{"compound": "PbTe23S12O84", "space_group": "P1", "method": "r2SCAN+rVV10", "formation energy [eV/atom]": -1.26}